| Compound | Symmetry | Case | Theory | Remark | Surface energy γ [J m⁻²] | lab value |
|---|---|---|---|---|---|---|
| SrRbBr3 | Pnma | (1 0 0)-oriented surface | DFT-r2SCAN | - | 0.25 | - |
| TiO2 (titanium dioxide) | C2 | (1 1 1)-oriented surface | DFT-r2SCAN | - | 0.86 | TiO2 (rutile, P42/mnm): mean surface energy 2.2 J/m² (surface enthalpy) |
| BiPb7Pd8CoZr8 | R3m | (11-20)-oriented surface | DFT-r2SCAN | - | 1.39 | - |
| Mn3Pd | R-3m | (02-21) surface | DFT-r2SCAN | - | 1.63 | - |
| CdI2Cl3 | P-1 | (0 1 -1)-oriented surface | r2SCAN+rVV10 | may be polar | 0.21 | - |
| Fe5YP3 | Pnma | (0 0 1)-oriented surface | DFT-r2SCAN | - | 1.64 | - |
| MnZnGeO4 | Pnma | (1 0 0)-oriented surface | r2SCAN+U | - | 0.90 | - |
| MnPd2Zn | Pmma | (210) surface | DFT-r2SCAN | - | 1.33 | - |
| RhAuO2 | R-3m | (10-17)-oriented surface | DFT-r2SCAN | perhaps lowered by a distortion | 1.52 | - |
| Pd2V | Immm | (0 1 0)-oriented surface | DFT-r2SCAN | - | 1.87 | - |
| CoMo | P4/mmm | (1 0 1)-oriented surface | DFT-r2SCAN | - | 2.84 | - |
| AlPtHfLi | P63mc | (0001)-oriented surface | DFT-r2SCAN | - | 1.16 | - |
| ZnMg3Sr2P4 | Pm | (2 0 1)-oriented surface | DFT-r2SCAN | - | 0.58 | - |
| HfZn3 | Cmcm | (132) surface | DFT-r2SCAN | - | 1.66 | - |
| NiAs-type CrSe | P63/mmc | (10-11) surface | r2SCAN+rVV10 | - | 0.77 | - |
| ReHgCl6 | P-31c | (2-1-14)-oriented surface | r2SCAN+rVV10 | - | 0.23 | - |